Task: estimate the r2SCAN+rVV10 result for rhombohedral PtBa8S3I4 in R-3m.
Answer: DOS at the Fermi level (SOC included) 0.46 per eV per atom

Task: estimate the r2SCAN+rVV10 result for MnTeS2 in P2/m.
Answer: DOS at the Fermi level (SOC included) 0.19 per eV per atom